Q: What does r2SCAN give for NbTe2Br6 (space group P-1)?
A: The density is 3.79 g/cm³, the energy above competing phases is 22 meV/atom and the cohesive energy is 2.83 eV/atom.

Q: What does r²SCAN+U give for CaAg<sub>2</sub>MnCl<sub>6</sub> (space group #11)?
A: The density is 3.54 g/cm³ and the energy above competing phases is 46 meV/atom.

Task: estimate the r2SCAN result for Mn<sub>2</sub>FeSn<sub>2</sub> (space group #12).
Answer: density 7.39 g/cm³, cohesive energy 3.52 eV/atom and states at Fermi level 0.627 per eV per atom

Task: estimate the r²SCAN+rVV10 result for NiAs-type CoSe (space group P63/mmc).
Answer: density 7.42 g/cm³, energy above competing phases 66 meV/atom, cohesive energy 4.08 eV/atom and states at Fermi level 0.50 per eV per atom
In the lab, it shows a density of 7.65 g/cm³ (hexagonal, 298 K) and a cohesive energy of 721 kJ/mol, or 3.74 eV per atom (heats of formation).